First-principles data

Compound, Method, Remark, Schottky barrier to the conduction band [eV], Schottky barrier to the valence band [eV]
I4/mmm La2BiO2(101) on P42/mnm GeO2(100), r2SCAN+rVV10 with HSE06 band edges, this method failed a lab check: a barrier's change between two metals on one substrate, -0.129, 3.88